1. bare W(110), reaction HfCl4 → HfCl3* + Cl* at a full inhibitor layer of 1,3-dimethylimidazol-2-ylidene (bound by IMe → C5H7N2* + ½ H2; 3.4 per nm²), 1.48 nm² cell, gas at 10 Pa: transition-state theory on rev-vdW-DF2//r2SCAN+rVV10 (remark: not checked against measurements; from a constrained structure, not a true saddle; the inhibitors move aside, over an unknown barrier; the product can fall back, so it assumes a further step that takes 1 s; the top may be a constrained point on the way into the layer; with estimated vibrations) lg(r_net / s⁻¹) per site, competing pathways excluded, T = 150 °C -12.1, lg(r_net / s⁻¹) per site, competing pathways excluded, T = 250 °C -12.5, lg(r_net / s⁻¹) per site, competing pathways excluded, T = 350 °C -12.7
2. methylated amorphous SiO2 (a model of SiOCH), with 2.8 Si-CH3 and 1.4 OH per nm², carrying the product of O-H* + Ru(tmm)(CO)3 → O-Ru(CO)3(tmm·H)*, reaction Ru(CO)3(tmm·H)* + H2 → Ru(CO)2(tmm·H)(H2)* + CO, 1.45 nm² cell, gas at 10 Pa: transition-state theory on ωB97M-V//r2SCAN+rVV10 (remark: not checked against measurements; a lower path may exist; one patch of a glass that a learned potential made; the precursor's own reaction is doubtful; the slab may have a lower form; with estimated vibrations) lg(r_net / s⁻¹) per site, competing pathways excluded, T = 150 °C -15.9, lg(r_net / s⁻¹) per site, competing pathways excluded, T = 250 °C -12.3, lg(r_net / s⁻¹) per site, competing pathways excluded, T = 350 °C -9.9, lg(r_net / s⁻¹) per site, competing pathways excluded, T = 450 °C -8.1
3. amorphous HfO₂ film surface with an areal OH density of 6.7/nm², reaction O-H* + Ru(EtCp)2 → O-Ru(EtCp)* + EtCpH (Ru(EtCp)2 = bis(ethylcyclopentadienyl)ruthenium) at a full inhibitor layer of trimethoxy(propyl)silane (bound by Si(nPr)(OMe)3 + H* → SiC5H13O2* + CH4O; 2.5 per nm²), less one molecule per cell,, 1.19 nm² cell, gas at 10 Pa: transition-state theory on r2SCAN+rVV10 (remark: not checked against measurements; a surface atom is drawn up, over an unknown barrier; an unconfirmed saddle; one patch of a glass that a learned potential made; the separated products may be too high; with estimated vibrations) lg(r_net / s⁻¹) per site, competing pathways excluded, T = 150 °C -33.4, lg(r_net / s⁻¹) per site, competing pathways excluded, T = 250 °C -26.3, lg(r_net / s⁻¹) per site, competing pathways excluded, T = 350 °C -21.5
4. amorphous InGaZnO₄ film surface with an areal OH density of 6.9/nm², reaction O-H* + Ru(tmm)(CO)3 → O-Ru(CO)3(tmm·H)* (Ru(tmm)(CO)3 = tricarbonyl(trimethylenemethane)ruthenium), 1.16 nm² cell, gas at 10 Pa: transition-state theory on ωB97M-V//r2SCAN+rVV10 (remark: r2SCAN+rVV10 missed its lab check on sticking probabilities; a lower path may exist; one patch of a glass that a learned potential made; the product can fall back, so it assumes a further step that takes 1 s; the saddle may be that of another motion; the slab has a lower form) lg(r_net / s⁻¹) per site, competing pathways excluded, T = 150 °C -7.9, lg(r_net / s⁻¹) per site, competing pathways excluded, T = 250 °C -7.3, lg(r_net / s⁻¹) per site, competing pathways excluded, T = 350 °C -8.3, lg(r_net / s⁻¹) per site, competing pathways excluded, T = 450 °C -9.0
5. Ru (0001), bare, reaction HfCp(NMe2)3 → C11H22HfN3* + H* (by C-H scission; HfCp(NMe2)3 = (cyclopentadienyl)tris(dimethylamido)hafnium) at a full inhibitor layer of N,N-dimethylaniline (bound by PhNMe2 → C8H10N* + ½ H2; 1.9 per nm²), less one molecule per cell,, 1.57 nm² cell, gas at 10 Pa: transition-state theory on rev-vdW-DF2//r2SCAN+rVV10 (remark: not checked against measurements; assumes that the H is carried off; with estimated vibrations) lg(r_net / s⁻¹) per site, competing pathways excluded, T = 150 °C 4.1, lg(r_net / s⁻¹) per site, competing pathways excluded, T = 250 °C 3.9, lg(r_net / s⁻¹) per site, competing pathways excluded, T = 350 °C 2.6
6. amorphous Al₂O₃ film surface with an areal OH density of 7.2/nm², reaction C3H9OSi* + H2O → C3H10OSi + OH* at a full inhibitor layer of (dimethylamino)trimethylsilane (bound by SiMe3(NMe2) + H* → SiC3H9* + C2H7N; 2.7 per nm²), 1.11 nm² cell, gas at 10 Pa: transition-state theory on rev-vdW-DF2//r2SCAN+rVV10 (remark: r2SCAN+rVV10 missed its lab check on layers' densities and losses; a higher saddle may lie on the way; one patch of a glass that a learned potential made; other bonds change too; the slab has a lower form) lg(r_net / s⁻¹) per site, competing pathways excluded, T = 150 °C -5.2, lg(r_net / s⁻¹) per site, competing pathways excluded, T = 250 °C -4.1, lg(r_net / s⁻¹) per site, competing pathways excluded, T = 350 °C -3.4, lg(r_net / s⁻¹) per site, competing pathways excluded, T = 450 °C -2.8
7. bare TiSi₂ (C54) (001), reaction Ru(EtCp)(NC4H4) → Ru(EtCp)* + NC4H4* (Ru(EtCp)(NC4H4) = (ethylcyclopentadienyl)(pyrrolyl)ruthenium), 1.57 nm² cell, gas at 10 Pa: transition-state theory on r2SCAN+rVV10 (remark: this method missed its lab check on sticking probabilities; a higher saddle may lie on the way; the adsorbed molecule has a nearly broken bond; the product can fall back, so it assumes a further step that takes 1 s; the slab has a lower form) lg(r_net / s⁻¹) per site, competing pathways excluded, T = 150 °C -2.5, lg(r_net / s⁻¹) per site, competing pathways excluded, T = 250 °C -1.9, lg(r_net / s⁻¹) per site, competing pathways excluded, T = 350 °C -1.5, lg(r_net / s⁻¹) per site, competing pathways excluded, T = 450 °C -1.3
8. amorphous Si₃N₄ with surface densities of 4.3 NH₂ and 4.3 NH per nm², reaction C4H11O3Si* + H* → C4H10 + H2O3Si* at a full inhibitor layer of butyltrihydroxysilane (bound by Si(nBu)(OH)3 + NH2* → SiC4H11O3* + NH3; 3.4 per nm²), 1.16 nm² cell: transition-state theory on rev-vdW-DF2//r2SCAN+rVV10 (remark: r2SCAN+rVV10 missed its lab check on layers' densities and losses; its edge-sharing tetrahedra may be unusually reactive; one patch of a glass that a learned potential made; the slab has a lower form) lg(r_net / s⁻¹) per site, competing pathways excluded, T = 150 °C -22.8, lg(r_net / s⁻¹) per site, competing pathways excluded, T = 250 °C -16.1, lg(r_net / s⁻¹) per site, competing pathways excluded, T = 350 °C -11.5, lg(r_net / s⁻¹) per site, competing pathways excluded, T = 450 °C -8.2